Computed values

compound & symmetry & system & method & remark & result & experiment \\
\hline
ordered In$_{0.75}$Ga$_{0.25}$P$_{0.25}$Sb$_{0.75}$ & Pm & - & r2SCAN meta-GGA & - & lowest ω$_{opt}$(Γ) (< 0 if imaginary) 31.39 cm⁻¹ & - \\
LaMoN3 & Ama2 & - & GGA-PBEsol & - & calculated direct band gap 0.890 eV & - \\
Cd$_{3}$SeTe$_{2}$ & P$\bar{4}$m2 & - & r2SCAN meta-GGA & without LO-TO splitting & ω$_{max}$(Γ) 178 cm⁻¹ & - \\
MgYAuGa & F$\bar{4}$3m & -1% [110] uniaxial strain & TM & doubtful: the cell may not be fully relaxed & ΔE vs. the undeformed cell 0.769 meV/atom; applied uniaxial stress (σ > 0 for tension) -1.112 GPa & - \\
Sc$_{4}$RuCo & I422 & - & GGA-PBEsol & - & elastic constant C$_{33}$ 170.0 GPa; elastic constant C$_{44}$ 10.04 GPa; polycrystalline Poisson's ratio ν (Hill average) 0.386; v$_{L}$ (polycrystal) 5.075 km s⁻¹; speed of sound (shear waves, polycrystal) 2.188 km s⁻¹; Θ$_{D}$ (elastic) 277.9 K & - \\
SrZnGaGe2 & I-4m2 & - & r2SCAN meta-GGA & - & E$_{form}$ -0.35 eV per atom & - \\
ordered Si$_{0.5}$Ge$_{0.5}$ & Pmma & (010)-plane biaxial strain: +4.5% & HSE06 hybrid DFT & - & calculated energy gap 0.26 eV & Si0.5Ge0.5 (alloy, amorphous): optical gap = 1.45 eV (film, hydrogenated a-Si,Ge:H, about 50 at.% Ge, glow discharge, Tauc plot) \\
Cs$_{2}$MoOBr$_{5}$ & I4mm & (001)-plane biaxial strain: -1.5% & CHGNet 0.3.0 (machine-learned potential) & - & ΔE vs. the undeformed cell 0.537 meV/atom; ⟨σ$_{∥}$⟩ (tension positive) -0.151 GPa & - \\